Computed values

an interstitial O2 molecule in amorphous In-Ga-Zn oxide (In:Ga:Zn = 1:3:6) by HSE06 (relaxed in HSE06) (remark: a learned potential made the glass; not checked against measurements, and a related check on crystals missed) → standard deviation over sites beside voids of the effective correlation energy U 0.39 eV